Computed values

r2SCAN gives an O atom (bonded to 1 In, 1 Ga and 1 Zn; 3.94 Å from the defect) at interstitial H (charge +1; as a hydroxyl; nearest metals Zn at 2.5 Å, In at 2.6 Å, Ga at 2.6 Å, Zn at 2.6 Å and Zn at 2.8 Å) in low-density non-crystalline InGaZnO<sub>4</sub> (mass density 4.75 g/cm³) (remark: not checked against measurements; a learned potential made the glass; includes a lasting rearrangement of the glass; without the cell's charged background, about 0.2 eV higher per unit of positive charge; with the core hole its sign may differ) an initial-state O 1s binding-energy shift (relative to its element's mean in the defect-free film) of 0.09 eV and an initial-state O 1s binding-energy shift (relative to the same atom without the defect) of -0.09 eV.